Computed values

Compound & Space group & Case & Method & Remark & Isotropic ²⁷Al hyperfine coupling a [MHz] & Axial ²⁷Al hyperfine coupling b (A∥ = a + 2b) [MHz] \\
\hline
wurtzite AlN & #186 & germanium-on-aluminum substitution paired with a scandium-on-aluminum substitution, charge 0, spin 1/2, about C1 symmetry, nucleus: Al with 4 N at 1.87 to 1.90 Å, 3.17 Å from the atom with the most spin & PBEsol on HSE06 geometries & this charge is never the stable one; the isotropic part lacks core polarization & 22.0 & 1.35 \\